Computed values

Na₂PdSe₂ (space group #36); r²SCANh; calculated E_g^dir: 2.04 eV; bandgap calculated with spin–orbit coupling (SOC): 1.51 eV; density ρ: 4.60 g/cc; energy above the convex hull of competing phases: -42 meV/atom